Computed values

[GGA-PBEsol] CaHfMoO₆ (P312, No. 149): m_h* (harmonic average over directions) = 4.365 m₀
[GGA-PBE] Ge3Si3N8 (Pm), -2.4% biaxial strain in the (100) plane (remark: doubtful): m_h* (harmonic average over directions) = 9.152 m₀, total energy per atom referenced to zero strain = 17.93 meV/atom
[WC] Sr2HfZrO6 (P4/mmm), at 20 GPa (remark: doubtful): m_h* (harmonic average over directions) = 1.135 m₀
[r2SCAN+rVV10] SnGeO₃ (C2/m, No. 12), ε_biax = +1.5% in the (001) plane: m_h* (harmonic average over directions) = 0.468 m₀, total energy per atom referenced to zero strain = 3.088 meV/atom, average in-plane stress (tensile positive) = 2.744 GPa
[r²SCAN] rutile TiO₂, +1.5% shear deformation between [001] and [100]: m_h* (harmonic average over directions) = 2.555 m₀, total energy per atom referenced to zero strain = 0.956 meV/atom, σ_shear = 1.930 GPa [lab value: unstrained TiO2 (anatase, I41/amd): hole mass 0.8 m_e (298 K)]
[GGA-PBE] GeSb₂STe₃, free-standing 2D crystal, uniaxial strain ε_yy = -3%, y in-plane and ⊥ shortest lattice vector (remark: doubtful: the k-points may have missed a band edge, or a crossing of bands): m_h* (harmonic average over directions) = 0.233 m₀
[GGA-PBE] phenacite-type Ge₃N₄ (remark: doubtful): m_h* (harmonic average over directions) = 6.055 m₀
[PBE+D3] K₅AgSe₃ (P-62m, No. 189) (remark: doubtful): m_h* (harmonic average over directions) = 4.038 m₀